formula	symmetry	functional	density of states N(E) averaged over approximately E_F ± 0.2 eV [states/eV per atom]
MoCr2C	Cmcm	DFT-LDA	0.754